First-principles data

[RPBE//rev-vdW-DF2] SiCl adsorbed on the Si-precovered (13.7 nm⁻²), Co/Si-terminated (100) surface of CoSi, 1.17 nm² cell (remark: the same calculation in rev-vdW-DF2 missed its lab check on clean surfaces; the surface itself rearranges): formation energy (against SiH4(g), HCl(g) and H2(g)) = -1.03 eV, change in adsorption energy from the clean surface (positive if weaker) = -0.20 eV
[r²SCAN] near-interface V_O in the nitrided-SiO2-on-Si(001) system, 1.1 Å into the amorphous SiO2 from interface 1, at a site bonded to 2 Si, Fermi level at the VBM of Si, against O2 molecules (remark: one site in one model; not checked against measurements): formation energy (charge +2) = 8.67 eV, formation energy (charge +1) = 8.09 eV, formation energy (charge 0) = 5.49 eV
[r²SCAN] near-interface Ga_As in the pseudomorphic In0.5Ga0.5As/InP(001) heterostructure, 3.8 Å into the In0.5Ga0.5As from interface 1, at a site bonded to 2 Ga + 2 In, Fermi level at the VBM of In0.5Ga0.5As, against α-Ga and grey As (remark: one site in one model; not checked against measurements): formation energy (charge +1) = 2.27 eV, formation energy (charge 0) = 2.10 eV, formation energy (charge -1) = 2.32 eV, formation energy (charge -2) = 2.87 eV
[HISS] H_i near the a-SiO2/1L-MoS2 interface, 0.4 Å into the monolayer MoS2 from interface 1, bonded to 1 O at charge +1, bonded to 1 S at charge -1, Fermi level at the VBM of monolayer MoS2, against H2 molecules (remark: one site in one model; not checked against measurements): formation energy (charge 0) = 1.46 eV, formation energy (charge -1) = 3.34 eV
[RPBE//rev-vdW-DF2] atomic H adsorbed on Ru/Si-terminated CsCl-type RuSi(110) precovered with 14.4 Si per nm², 0.97 nm² cell (remark: the same calculation in rev-vdW-DF2 missed its lab check on clean surfaces; the surface itself rearranges): formation energy (against H2(g)) = -0.20 eV, change in adsorption energy from the clean surface (positive if weaker) = -0.10 eV
[RPBE//rev-vdW-DF2] Pt(CH3)3Cp adsorbed on Si-terminated PtSi(011) (axes b < a < c) precovered with 2.5 H per nm², 1.58 nm² cell (remark: the same calculation in rev-vdW-DF2 missed its lab check on clean surfaces): formation energy (against Pt(CH3)3Cp(g)) = 0.19 eV, change in adsorption energy from the clean surface (positive if weaker) = 0.07 eV
[HSE] Ga vacancy near the pseudomorphic Al0.5Ga0.5N/GaN(0001) interface, 1.0 Å into the GaN from interface 1, the Ga face, (0001), of GaN against Al0.5Ga0.5N, at a site bonded to 4 N, Fermi level at the VBM of GaN, against α-Ga (remark: one site in one model; the defect moves or rebonds away from this site; includes a wider rearrangement of the stack; a hybrid's energy for a metal is a doubtful reference; not checked against measurements): formation energy (charge +3) = 5.35 eV
[HSE] V_O near the HfO2/Ge(001) interface, 0.4 Å into the amorphous HfO2 from interface 1, the upper (001) face of Ge against HfO2, at a site bonded to 2 Ge + 1 Hf, Fermi level at the VBM of Ge, against O2 molecules (remark: one site in one model; includes a wider rearrangement of the stack; not checked against measurements): formation energy (charge -1) = 4.11 eV
[HSE06 (relaxed in HSE06)] chlorine substituting for oxygen in amorphous indium gallium zinc oxide (In:Ga:Zn = 2:1:1), mean over sites, Fermi level at the conduction band minimum, against ½Cl2 and ½O2 (remark: a learned potential made the glass; not checked against measurements): formation energy (charge +1) = 2.00 eV
[rev-vdW-DF2] Ni(Me-amd) adsorbed on Ni/Si-terminated NiSi(010) (axes b < a < c), Me-amd: N,N'-dimethylacetamidinate (remark: this method missed its lab check): formation energy (against Ni(s), CH4(g), NH3(g) and H2(g)) = 2.00 eV
[optB88-vdW//rev-vdW-DF2] Rh(cod)Cp adsorbed on Rh(211) precovered with 1.1 (Cp) per nm², 1.78 nm² cell, cod: 1,5-cyclooctadiene (remark: the same calculation in rev-vdW-DF2 missed its lab check on clean surfaces): formation energy (against Rh(cod)Cp(g)) = -2.54 eV, change in adsorption energy from the clean surface (positive if weaker) = 0.53 eV
[optB88-vdW//rev-vdW-DF2] hydrogen adatom on CH2CHCH2-precovered ruthenium (0001) (2.9 × 10¹⁴ CH2CHCH2 per cm²), 1.02 nm² cell (remark: the same calculation in rev-vdW-DF2 missed its lab check on clean surfaces): formation energy (against H2(g)) = -0.50 eV, change in adsorption energy from the clean surface (positive if weaker) = 0.05 eV